- hexagonal boron nitride, Si-on-B substitution (Si_B), at the measured lattice, charge 0, spin 1/2, about C3v symmetry, nucleus: B with 3 N at 1.43 to 1.46 Å, 2.63 Å from the atom with the most spin, mean of 6 alike: r²SCAN on HSE06 geometries (remark: in a test radical the isotropic part was over 25% off the all-electron value) isotropic hyperfine parameter a for ¹¹B -1.31 MHz, dipolar hyperfine coupling T of ¹¹B (A∥ = a_iso + 2T) -0.73 MHz